Crystal; Space group; Case; Functional; Remark; Result
hexagonal YZrCu2Ga2 (11-20); P-6m2; film thickness 4.2 Å; PBEsol; -; DOS near E_F (about ±0.2 eV) 1.230 states/eV per atom
rhombohedral AuSn2Bi (11-20); R3m; film thickness 4.3 Å; MVS; doubtful; DOS near E_F (about ±0.2 eV) 0.433 states/eV per atom
tetragonal ScTi2PtN; I4/mcm; -; PBEsol; -; "DOS near E_F (about ±0.2 eV) 0.453 states/eV per atom; isotropic shear modulus μ (Hill approximation) 96.29 GPa; Young's modulus E in the Hill approximation 247.2 GPa; elastic stiffness constant C11 326.1 GPa; elastic stiffness constant C12 117.0 GPa; elastic stiffness constant C13 130.1 GPa"
TaPd2; -; film with its surfaces parallel to the (001) planes, thickness ~12 Å, Ni replacing the outermost Pd atoms; r²SCAN; -; DOS near E_F (about ±0.2 eV) 0.731 states/eV per atom
YPd2Ga; Pnma; (110) surface, 7.6 Å film; r²SCAN; -; DOS near E_F (about ±0.2 eV) 0.483 states/eV per atom
tetragonal Ti5RhPd4; P4/mmm; -; HSE06; -; DOS near E_F (about ±0.2 eV) 0.920 states/eV per atom
rhombohedral In5AsSb4 (11-20); R-3m; film thickness 8.4 Å; r²SCAN; -; DOS near E_F (about ±0.2 eV) 0.531 states/eV per atom
hexagonal La3Rh2In3 (10-10); P-62m; film thickness 13.2 Å; r²SCAN; -; DOS near E_F (about ±0.2 eV) 0.611 states/eV per atom